Calculations on CaY₂Pd [Pnma] with r²SCAN yield a mean atomic volume of 29.1 A^3/atom.